* Zr2O2TeS (space group Imma): B1WC (remark: doubtful: it includes the strain energy of another functional's geometry) enthalpy of mixing ΔH_mix from the P4/nmm end members ZrOTe and ZrOS 54.01 meV atom⁻¹